gas-phase dissociative ionization e⁻ + InCl(NMe2) → InCl + NMe2⁺ + 2 e⁻
functional: PBE0-D3(BJ)//ωB97X-D3(BJ)
remark: not checked against measurements; a ground state's spin is unsure; the ion is taken intact, though it has a lower isomer
thermochemical threshold energy at 0 K: 9.21 eV

NH2⁻ formation by electron attachment to gas-phase NH3 with loss of a neutral hydrogen atom
functional: PBE0-D3(BJ)//ωB97X-D3(BJ)
remark: not checked against measurements
thermochemical threshold energy at 0 K: 3.87 eV

gas-phase dissociative electron attachment e⁻ + Me-amd → CH3NCCH3⁻ + NMe, parent molecule: the neutral radical of the N,N'-dimethylacetamidinato ligand
functional: r2SCAN-D4//ωB97X-D3(BJ)
remark: not checked against measurements
thermochemical threshold energy at 0 K: 2.91 eV

electron-impact dissociative attachment of MoH2Cl3 gas forming MoHCl3 and H⁻
functional: CCSD(T)//ωB97X-D3(BJ)
remark: not checked against measurements
thermochemical threshold energy at 0 K: 1.20 eV

gas-phase dissociative ionization e⁻ + InMe(OMe) → In(OMe)⁺ + CH3 + 2 e⁻
functional: PBE0-D3(BJ)//ωB97X-D3(BJ)
remark: not checked against measurements
thermochemical threshold energy at 0 K: 8.83 eV

GeCl3⁻ formation by electron attachment to gas-phase GeCl4 with loss of a neutral chlorine atom
functional: B2GP-PLYP-D3(BJ)//ωB97X-D3(BJ)
remark: not checked against measurements
thermochemical threshold energy at 0 K: -0.05 eV

dissociative electron attachment to gas-phase BI producing B⁻ and I
functional: PBE0-D3(BJ)//ωB97X-D3(BJ)
remark: not checked against measurements
thermochemical threshold energy at 0 K: 3.02 eV

gas-phase dissociative ionization e⁻ + MoO2(OMe)2 → MoO2(OMe)⁺ + OCH3 + 2 e⁻
functional: r2SCAN-D4//ωB97X-D3(BJ)
remark: not checked against measurements
thermochemical threshold energy at 0 K: 12.59 eV

the gas-phase ion-pair formation e⁻ + TaCl2(OEt) → TaCl(OEt)⁺ + Cl⁻ + e⁻
functional: CCSD(T)//ωB97X-D3(BJ)
remark: not checked against measurements; a ground state's spin is unsure
thermochemical threshold energy at 0 K: 8.39 eV

electron-impact ion-pair formation from gas-phase TaF4(NH2) giving TaF3(NH2)⁺ and F⁻
functional: B2GP-PLYP-D3(BJ)//ωB97X-D3(BJ)
remark: not checked against measurements
thermochemical threshold energy at 0 K: 9.65 eV

gas-phase dissociative electron attachment e⁻ + tBuCl → CH3CClCH3⁻ + CH3, parent molecule: tert-butyl chloride
functional: PBE0-D3(BJ)//ωB97X-D3(BJ)
remark: not checked against measurements
thermochemical threshold energy at 0 K: 3.16 eV

gas-phase dissociative electron attachment e⁻ + CrMe → Cr + CH3⁻
functional: PBE0-D3(BJ)//ωB97X-D3(BJ)
remark: not checked against measurements
thermochemical threshold energy at 0 K: 1.94 eV